Simulation summary

crystal & space group & method & remark & result \\
\hline
AlNb & P6_3/mmc & PBEsol & without LO-TO splitting & top optical phonon 344 cm-1 \\
MgMnPt2 & Pmmm & TASK & - & density of states within about 0.4 eV of the Fermi level 0.245 states/eV per atom; largest spin moment on one atom 4.289 μB \\